DFT results

compound; symmetry; case; theory; electronic DOS in a window of about ±0.4 eV centered on the Fermi energy [states/eV per atom]
HfZrCS; P6_3mc; Br(S) defect, 1 in 8; LDA; 0.261